First-principles data

The (101) surface plane of Sc₅PtAu₄ (space group P4/mmm) (slab thickness = 13.2 Å) was studied in r2SCAN meta-GGA, where its N(E) within ~0.2 eV of E_F equals 0.629 states/eV per atom.
Within r2SCAN meta-GGA, the (112̄0) surface plane of BaPdAs (space group P6̄m2) (slab thickness = 8.6 Å) is found to have a N(E) within ~0.2 eV of E_F of 0.701 states/eV per atom.
The (101) surface plane of InBi (indium monobismuthide) (space group P4/nmm) (slab thickness = 6.9 Å) was studied in HSE12+SOC (remark: doubtful), where its N(E) within ~0.2 eV of E_F equals 0.261 states/eV per atom.
The (110) surface plane of Zr₃Te (space group P4/mmm) (slab thickness = 5.2 Å) was studied in r²SCAN+D3(BJ)-ATM, where its N(E) within ~0.2 eV of E_F equals 1.316 states/eV per atom.